* amorphous InGaZnO4 of low density (4.75 g/cm³), O atom (bonded to 2 In and 2 Zn; 2.59 Å from the defect) at an O vacancy (charge 0; the missing O was bonded to 1 In and 3 Zn; nearest metals Zn at 1.6 Å, In at 1.6 Å, Zn at 2.3 Å, Zn at 3.0 Å and Zn at 3.1 Å): HSE06 on r2SCAN geometries (remark: such values missed their lab check; a learned potential made the glass; includes a lasting rearrangement of the glass) ¹⁷O C_Q 1.31 MHz